compound; case; functional; remark; molecular desorption activation energy from the local Arrhenius slope at 250 °C [eV]; log10 of the molecular desorption rate constant in s⁻¹ at 150 °C; log10 of the molecular desorption rate constant in s⁻¹ at 250 °C; log10 of the molecular desorption rate constant in s⁻¹ at 350 °C; log10 of the molecular desorption rate constant in s⁻¹ at 450 °C
amorphous SiO2 with 4.1 OH per nm², carrying the product of O-H* + MoOF4 → O-MoOF3* + HF; H2 adsorbed, 1.45 nm² cell; transition-state theory on ωB97M-V//r2SCAN+rVV10; "not checked against measurements; one patch of a glass that a learned potential made; the slab has a lower form"; 0.02; 12.0; 12.0; 12.1; 12.0